Computed values

DD-RSH-CAM gives a Cr-for-C substitution in 4H-SiC (No. 186) (2a site, CN = 4 (Si), d$_{avg}$ = 1.89 Å) a shortest Cr–C bond length, q = +3 of 2.16 Å, a displacement of Cr from the lattice site in charge state +3 of 1.23 Å, a shortest Cr–C bond length, q = +2 of 2.14 Å, a displacement of Cr from the lattice site in charge state +2 of 1.32 Å, a shortest Cr–C bond length, q = +1 of 2.13 Å and a displacement of Cr from the lattice site in charge state +1 of 1.32 Å.